Compound  Symmetry  Functional  Result
ZnGaAlGeN₄  P2₁  HSE06  theoretical Eg^dir 3.55 eV; theoretical fundamental gap including spin–orbit effects 3.55 eV
alpha-NaOH  Cmcm  HSE06  theoretical Eg^dir 4.92 eV